DFT results

compound	case	functional	remark	result
Si(111), with one H on each top Si atom	etch step (*Si)3SiBr + Br(g) → (*Si)2SiBr2 + *Si• (Br• breaking the Si-Si back bond), 1.15 nm² cell	r²SCAN+rVV10	this method missed its lab check on barriers; a barrierless path may exist; its electronic state is in doubt; semilocal DFT tends to lower or remove radicals' barriers; the etchant has already bound at the start; the saddle covers only part of the step; the saddle may be that of another motion	E_a,rev 0.11 eV
α-quartz SiO2(0001) with 9.7 F per nm²	etch step (*O)SiF3 + HF(g) + H2O(g) → *OH + H2O(g) + SiF4(g) (HF breaking the last Si-O back bond, with H2O as the proton's relay; once the site has reacted with 1 HF), 1.44 nm² cell	HSE06-D3(BJ)//r²SCAN+rVV10 with a ωB97M-V cluster correction	r2SCAN+rVV10 missed its lab check on barriers; a higher saddle may lie on the way; the saddle covers only a later part of the step; the saddle covers only part of the step	E_a,rev (from adsorbed products) 1.39 eV